Simulation summary

hexagonal lanthanum chromium aluminum sulfide (La3CrAlS7) (P63, no. 173), neutral S self-interstitial, 24 atoms/cell | hybrid DFT (HSE06) | net spin magnetisation per cell: 8 μ_B | maximum local spin moment: 3.605 μ_B
triclinic HgCoC4N4Se4 (P1, no. 1), P at the N position, 1 of 8 replaced | r²SCAN+rVV10 | net spin magnetisation per cell: 6 μ_B | maximum local spin moment: 2.480 μ_B